According to r2SCAN+U, lithium chromate(V) in Pc, no. 7 has a magnetization of 0.14 T. At the r²SCAN level, TaCo$_4$Ga$_3$ in I4/mmm, no. 139 shows a C$_{11}$ of 338 GPa, a C$_{12}$ of 102 GPa, a C$_{13}$ of 153 GPa, a C$_{33}$ of 298 GPa, a C$_{44}$ of 120 GPa and a C$_{66}$ of 75.0 GPa. According to r²SCAN, AuZn2 in Cmcm has a reflectance dip wavelength of 500 nm and a reflectance at the dip of 62 %. At the r2SCAN+rVV10 level, LiPbPuCl$_6$ in P$\bar{3}$1c, no. 163 shows a ΔE$_f$ of -2.02 eV atom⁻¹.